Computed values

When CaAgZn10 intermetallic in Pmmm, No. 47 is calculated with r²SCAN, the volume-normalized absorption cross section of a small nanosphere in water (400–700 nm) is 12 μm²/μm³ and the volume-normalized absorption cross section of a small nanosphere in water (700–1350 nm) is 3.5 μm²/μm³.
We ran r²SCAN on Mg8Ir2Ag intermetallic in C2/m, No. 12 and found that its bare conduction-electron plasma energy Ep is 4.78 eV, its lowest unscreened intraband plasma energy over electric-field directions is 4.44 eV, its energy of the lowest-lying plasmon is 12.77 eV, its −ε1/ε2 at 633 nm is 0.28, its solar absorptance αs (opaque) is 34 % and its luminous transmittance T_lum for a 10 nm thin film is 23 %.
We ran r2SCAN+rVV10 on SbSBr in Pnma, No. 62 and found that its effective mass of holes in the c direction is 0.87 m_e, its effective hole mass parallel to b is 0.94 m_e and its hole effective mass along the a axis is 1.6 m_e.
We ran r2SCAN+rVV10 on CsBa2SnS4Cl in I4/mcm, No. 140 and found that its CBM effective mass is 0.70 m_e.
When AgIn3Sb2Te2 in P-4m2 is calculated with r2SCAN+rVV10, the modulus of elasticity in shear is 17.2 GPa, the E-modulus is 45.8 GPa, the transverse contraction ratio is 0.33, the ρ is 5.79 g cm⁻³, the bulk modulus B is 44.9 GPa and the universal anisotropy index A^U is 0.69.
When Ca2BrClF2 in P4mm is calculated with r2SCAN+rVV10, the ab-plane hole mass is 5.1 m_e and the effective mass of holes in the c direction is 15 m_e.
We ran r2SCAN+rVV10 on C14H16CdN10O8 in P-1, No. 2 and found that its cell volume per atom is 10 Å³/atom.
When Pb2ZnO2Br2 in C2/m, No. 12 is calculated with r²SCAN, the r2SCAN Eg w/o SOC is 2.70 eV.
When MnPt2O6 (manganese platinum oxide) in P-31m, No. 162 is calculated with r²SCAN, the distance between the nearest manganese and oxygen atoms is 1.95 angstrom and the distance between the nearest platinum and oxygen atoms is 2.00 angstrom.
We ran r²SCAN on Ca2Pt4GaAl3 intermetallic in P-4m2, No. 115 and found that its density of states at the Fermi level with spin-orbit coupling is 0.50 per eV per atom.
When Y5RuRh2 intermetallic in Pbam, No. 55 is calculated with r²SCAN, the bare conduction-electron plasma energy Ep is 2.36 eV, the lowest unscreened intraband plasma energy over electric-field directions is 2.27 eV, the energy of the lowest-lying plasmon is 10.74 eV, the solar absorptance αs (opaque) is 44 %, the luminous transmittance T_lum for a 10 nm thin film is 21 % and the width of the photon-energy range with hyperbolic dispersion is 0.00 eV.
We ran r²SCAN on Pd6Sn2Ge (palladium tin germanide) in P-62m, No. 189 and found that its density of states at the Fermi level with spin-orbit coupling is 0.20 per eV per atom.
When C26H10F2N4S2 in P-1, No. 2 is calculated with r2SCAN+rVV10, the ΔE(VB1–VB2) is 0.43 eV.
We ran HSE06 on Ag2MnAlSe4 in I-4 and found that its calculated band gap in one spin channel is 3.11 eV.
When Ni5RuPt4 intermetallic in P4/mmm, No. 123 is calculated with r²SCAN, the heat of formation is -0.1 eV atom⁻¹.
We ran r²SCAN on Nb2Ni7 intermetallic in C2/m, No. 12 and found that its compression modulus is 236 GPa.
When Rh2InSi (rhodium indium silicide) in Cmcm, No. 63 is calculated with r²SCAN, the Vzz at the Si nucleus is -4.56 ×10²¹ V/m² and the asymmetry parameter η of the Si EFG tensor is 0.32.
We ran r2SCAN with spin–orbit coupling on NaLiMgGe in F-43m and found that its valence-band split-off energy is 0.18 eV, its valence-band spin-splitting energy is 0.00 meV and its spin splitting ΔCB is 0.00 meV.
We ran HSE06 on RbHgTe (rubidium mercury telluride) in Imm2, No. 44 and found that its calculated band gap in the presence of spin-orbit coupling is 0.00 eV.
When WRh3Zn2 in P4/mmm is calculated with r²SCAN, the ε2 at 0.5 eV excluding the intraband (Drude) term is 52, the ε2 at 0.75 eV excluding the intraband (Drude) term is 41, the ε2 at 1 eV excluding the intraband (Drude) term is 30, the ε2 at 1.25 eV excluding the intraband (Drude) term is 29, the ε2 at 1.5 eV excluding the intraband (Drude) term is 27 and the ε2 at 2 eV excluding the intraband (Drude) term is 25.
When Sr2Ni4Sn3Ge (strontium nickel tin germanide) in P-4m2, No. 115 is calculated with r²SCAN, the average Bader volume of Sr is 18.3 Å³, the average Bader volume of Ni is 17.3 Å³, the average Bader volume of Sn is 24.3 Å³ and the average Bader volume of Ge is 21.1 Å³.
We ran r2SCAN+rVV10 on MnSn4Te5 (manganese tin telluride) in I4, No. 79 and found that its cell volume per atom is 30 Å³/atom.
When Sr3NiRh2O9 in P-3m1 is calculated with r2SCAN+U, the density of states at the Fermi level is 0.29 per eV per atom.
We ran r2SCAN+rVV10 on P2TeS6 in R3, No. 146 and found that its distance between the nearest phosphorus and sulfur atoms is 2.03 angstrom and its distance between the nearest tellurium and sulfur atoms is 2.69 angstrom.